Simulation summary

We ran PBEsol on RhMg5Y in Cmcm and found that its density is 3.47 g/cc, its energy relative to competing phases is -3 meV/atom and its total density of states (TDOS) at E_F is 0.44 per eV per atom.

When Al32O47 in P1 is calculated with r2SCAN, the density is 3.95 g/cc, the energy relative to competing phases is 25 meV/atom and the atomisation energy per atom is 6.40 eV atom⁻¹.